{"compound": "4H-SiC", "system": "C-C pair (C(Si)–C(Si)), 4H polytype, charge +1, C1 symmetry, atom: the defect's C with the longer distance to its nearest C, with 4 C as neighbours", "method": "DFT (r2SCAN)", "on-site IFC along the stiffest principal axis (rest of the lattice fixed) [eV/Å²]": 26.8, "middle eigenvalue of the on-site force-constant matrix with all other atoms held fixed [eV/Å²]": 21.3, "on-site IFC (softest axis, other atoms fixed) [eV/Å²]": 17.8}
{"compound": "wurtzite GaN", "space_group": "P63mc", "system": "N-P pair (N(i)–P(N)), charge +1, C1 symmetry, atom: the defect's N, with 4 Ga as neighbours", "method": "DFT (r2SCAN)", "on-site IFC along the stiffest principal axis (rest of the lattice fixed) [eV/Å²]": 25.5, "middle eigenvalue of the on-site force-constant matrix with all other atoms held fixed [eV/Å²]": 19.1, "on-site IFC (softest axis, other atoms fixed) [eV/Å²]": 16.2}
{"compound": "wurtzite AlN", "system": "N-Ga pair (N(i)–Ga(Al)), charge +1, Cs symmetry, atom: the defect's N, with 1 N, 1 Al and 1 Ga as neighbours", "method": "DFT (r2SCAN)", "on-site IFC along the stiffest principal axis (rest of the lattice fixed) [eV/Å²]": 64.4, "middle eigenvalue of the on-site force-constant matrix with all other atoms held fixed [eV/Å²]": 19.0, "on-site IFC (softest axis, other atoms fixed) [eV/Å²]": 3.42}
{"compound": "zinc-blende InP", "space_group": "F-43m", "system": "P on In's site next to P on In's site, charge 0, C1 symmetry, atom: the defect's P with the longer distance to its nearest P, with 3 P as neighbours", "method": "DFT (r2SCAN)", "remark": "further local modes may be missing", "on-site IFC along the stiffest principal axis (rest of the lattice fixed) [eV/Å²]": 9.91, "middle eigenvalue of the on-site force-constant matrix with all other atoms held fixed [eV/Å²]": 9.29, "on-site IFC (softest axis, other atoms fixed) [eV/Å²]": 6.81}
{"compound": "hexagonal BN", "system": "vacancy-O pair (V(B)–O(N)), at the measured lattice, charge 0, C2v symmetry, atom: the defect's O, with 2 B as neighbours", "method": "DFT (r2SCAN)", "on-site IFC along the stiffest principal axis (rest of the lattice fixed) [eV/Å²]": 51.0, "middle eigenvalue of the on-site force-constant matrix with all other atoms held fixed [eV/Å²]": 26.4, "on-site IFC (softest axis, other atoms fixed) [eV/Å²]": 5.15}